Computed values

V_O + H + F complex near the a-HfO$_2$/a-In$_2$O$_3$ interface, 0.0 Å from interface 1 on the amorphous HfO$_2$ side
functional: r2SCAN
remark: one site in one model; shallow levels aren't counted
stable charge q between the valence and conduction band edges of a-In$_2$O$_3$: 2 e